r2SCAN+rVV10 predicts that one HCl molecule in amorphous TiSi2O6 (remark: not checked against measurements; a learned potential made the glass; for the intact gas, which may also react with the glass; in some cells counted from a lower form of the glass) has an E(host + gas) − E(host) − E(free gas) at the most stable site (median of 5 cells) of -0.46 eV and a ΔE_sol with ZPE (most stable site, relative to the free gas, < 0 if bound, median of 5 cells) of -0.41 eV.